zinc blende gallium arsenide (space group F-43m, cubic), phosphorus at the gallium position, charge +2 by r²SCAN → P–As interatomic distance (4 closest As neighbours) 2.39 Å, P–As bond-stretching stiffness for each of the 4 As atoms closest to P 4.6 eV/Å²
c-boron arsenide, phosphorus at the boron position, charge +1, 1 unpaired electron by HSE06 (remark: rough, as its electronic state depends on the k-points) → minimum phosphorus–arsenic separation r_min 2.31 Å, spring constant for stretching between phosphorus and the closest arsenic atom 10.0 eV/Å², d(P–As) for the 2nd–4th nearest As atoms 2.31 Å, bond-stretching force constant between phosphorus and each of its 2nd to 4th closest arsenic atoms 6.6 eV/Å²